Computed values

Formula & Symmetry & Theory & Electron density-of-states effective mass [m₀] & N$_C$ (300 K) [cm⁻³] & ΔE to next CB [eV] & Hole effective mass m$_p$* [m₀] & m$_h$* (DOS) [m₀] & Valence-band effective DOS at room temperature [cm⁻³] \\
\hline
MgSrB$_2$O$_5$ & P2$_1$/c & DFT (r2SCAN) & 0.50 & 9e+18 & 0.87 & 5.5 & 8.0 & 5.7e+20 \\